First-principles data

m-hafnium dioxide, Taᵢ, net spin 1 μB at charge +4 and 0 μB at charge +3 by HISS (remark: the spin is unsure; an unsure charge correction; such values missed their lab check) -> vertical luminescence energy for conduction-band electron capture, initial defect charge +4 2.05 eV, vertical photoionization energy for electron emission from charge state +3 3.71 eV
β-silicon nitride, Si_N–V_N, on the N site with 3 Si neighbours at a mean 1.73 Å and the N site with 3 Si neighbours at a mean 1.74 Å, net spin 0 μB at charge +2 and 1 μB at charge +1, in a metastable form at charge +2 by HISS (remark: such values missed their lab check) -> vertical luminescence energy for conduction-band electron capture, initial defect charge +2 3.47 eV, vertical photoionization energy for electron emission from charge state +1 5.77 eV, vertical photoluminescence energy for hole capture at charge +1 0.86 eV, vertical optical transition energy for hole ionization at q = +2 3.16 eV